Crystal, Case, Functional, Result
H/Si(100)-(2×1) with H-Si-Si-H dimers, "etch step (*O)(*Si)(*SiH)SiH + HCl(g) → (*O)(*SiH)SiHCl + *SiH (HCl breaking the Si-Si back bond; O inserted in one of its back bonds), 1.18 nm² surface cell", r2SCAN+rVV10, final-state length of the newly formed Si–Cl bond 2.06 Å; final-state length of the newly formed Si–H bond 1.47 Å
α-cristobalite SiO2(101) with 4.9 Si-H per nm², "etch step (*O)3SiH + HCl(g) → (*O)2SiHCl + *OH (HCl breaking the Si-O back bond), 1.63 nm² cell", r2SCAN+rVV10, final-state length of the newly formed Si–Cl bond 2.06 Å; final-state length of the newly formed O–H bond 0.96 Å